Simulation summary

GaN (wurtzite, P6_3mc) ((0001) film at +1% biaxial strain, single domain) was studied in LDA (remark: not checked against measurements), where its piezoelectric constant d33,f of a clamped film (along its normal) equals 2.37 pm/V.
Within RPBE on rescaled PBEsol geometries, the step edge parallel to [1-12] between (110) terraces of Cu (space group Fm-3m) (unreconstructed, one layer high) (remark: the same calculation in r2SCAN+rVV10 missed its lab check) is found to have a step formation energy per length (extrapolated to an isolated step from terraces 4.1 to 12.4 Å wide) of 27.4 meV/Å.
Within HSE06 ΔSCF on r²SCAN geometries, an In atom (neighbours O at 2.10, 2.11, 2.20 and 2.22 Å; H at 1.80 Å; nearest metal In at 3.28 Å; 1.8 Å from the defect) at an O vacancy holding one H (charge +1; as H on metal; the missing O was bonded to 3 In and 1 Zn; nearest metals In at 1.9 Å, In at 2.5 Å, Zn at 2.6 Å, In at 2.7 Å and In at 3.3 Å) in amorphous In-Ga-Zn oxide (In:Ga:Zn = 2:1:1) (remark: not checked against measurements; a learned potential made the glass; includes a lasting rearrangement of the glass; without the cell's charged background, about 0.2 eV higher per unit of positive charge) is found to have a core-level In 3d binding-energy shift (relative to its element's mean in the defect-free film) of -0.15 eV.
An O atom (neighbours Ga at 1.84 Å (which has 4 O), Ga at 1.84 Å (3 O), In at 2.19 Å (6 O); 2.59 Å from the defect) at an O vacancy (charge +1; the missing O was bonded to 3 Ga; nearest metals Ga at 1.7 Å, Ga at 1.8 Å, Ga at 2.3 Å, Ga at 2.7 Å and Ga at 3.4 Å) in amorphous InGaO_x (In/Ga = 1/5) was studied in LAK on r²SCAN geometries (remark: not checked against measurements; a learned potential made the glass; the structure isn't a minimum in HSE06; this form is never the stable one in HSE06), where its isotropic ¹⁷O hyperfine coupling equals -51.8 MHz, its principal ¹⁷O hyperfine value (smallest in size) equals -39.7 MHz, its principal ¹⁷O hyperfine value (middle in size) equals -40.3 MHz and its principal ¹⁷O hyperfine value (largest in size) equals -75.4 MHz.